Computed values

Ga₂InAuLa (space group Imm2) | r²SCAN+SOC | E_form -0.70 eV/atom
PtNiMnSc (space group F4̄3m) | HSE06 hybrid DFT | E_form -0.81 eV/atom
SnCdLi₂S₃Se (space group Cm) | DD-r²SCANH | computed E_gap 3.34 eV
Zn₃MgCsAs₃ (space group Pmm2) | PET-OMAD-S (machine-learned potential) | bulk modulus B 37 GPa
Al₆Sc₂Y (space group P6/mmm) | HSE06 hybrid DFT | computed E_gap 0.00 eV
CsMgSbBr6 (space group P312), at 3 GPa | HISS | computed E_gap 3.60 eV
pseudocubic Si₃P₄ (space group P4̄3m) | r2SCAN meta-GGA | CBM effective mass 0.38 m_0
ZrKTe₂ (space group R3m) | r2SCAN meta-GGA | cell volume per atom 31.7 Å3/atom
Zn₂CdMgSe₄ (space group P4̄2m) | BLYP (remark: doubtful: it includes the strain energy of another functional's geometry) | E_form -0.91 eV/atom
AgCu2 (space group P63/mmc) | r2SCAN meta-GGA | c-axis resistivity–mean free path product 8.575 10⁻¹⁶ Ω m²
GaCd₂LiS₄ (space group I4̄2m), keeping the LiZn₂GaS₄ lattice | DFT (PBEsol) (remark: without LO-TO splitting) | ω_max(Γ) 502 cm-1
Zn₃Hg₃SeTe₅ (space group P3m1) | DFT (PBEsol) | cell volume per atom 30.2 Å3/atom